Computed values

Calculations on Fr2BaCl4 (I4/mmm) (on the lattice of Fr2PbCl4) with HISS yield a lowest zone-center optical phonon frequency (negative if imaginary) of -42.58 1/cm.

Calculations on BaSi2 (P4332, cubic) ((111) biaxial strain, ε = +2%) with DFT (LDA) yield a lowest zone-center optical phonon frequency (negative if imaginary) of 51.22 1/cm.

With DFT-r2SCAN, we obtain for Y6Mg2AlIn3 (I4mm, tetragonal) a lowest zone-center optical phonon frequency (negative if imaginary) of 63.60 1/cm.

Calculations on Ag3PO4 (P-3m1, trigonal) with DFT-HSE06 yield a lowest zone-center optical phonon frequency (negative if imaginary) of 24.53 1/cm.

With DFT-PBEsol, we obtain for hexagonal ZnTiO3 a lowest zone-center optical phonon frequency (negative if imaginary) of 135.2 1/cm, a mean clamped-ion dielectric constant of 5.903, a zero-frequency electronic refractive index (directional average) of 2.430 and a birefringence (ne − no) of -0.237.

With DFT-HSE06, we obtain for Ti2TaAl3 (Cmmm, orthorhombic) a lowest zone-center optical phonon frequency (negative if imaginary) of 190.9 1/cm.

With rVV10, we obtain for 2H-SnS2 (P-3m1, trigonal) (+1.5% shear deformation between [0001] and [11-20]) a lowest zone-center optical phonon frequency (negative if imaginary) of 181.2 1/cm.

With DFT-r2SCAN, we obtain for InB3As2Sb2 (P-4m2, tetragonal) (same cell size and shape as InB3P2Sb2) a lowest zone-center optical phonon frequency (negative if imaginary) of 51.05 1/cm.

With DFT-HSE06, we obtain for Mg3BeSTe3 (R3m, rhombohedral) a lowest zone-center optical phonon frequency (negative if imaginary) of 64.57 1/cm.

Calculations on Ga3AlSb4 (Amm2, orthorhombic) with DFT-PBEsol yield a lowest zone-center optical phonon frequency (negative if imaginary) of 40.58 1/cm.

With GFN1-xTB (tight binding), we obtain for alpha-Ti (P63/mmc) a lowest zone-center optical phonon frequency (negative if imaginary) of 152.2 1/cm.

With DFT-HSE06, we obtain for scheelite-type CaMoO4 ((110) biaxial strain, ε = -0.5%) a lowest zone-center optical phonon frequency (negative if imaginary) of 115.3 1/cm.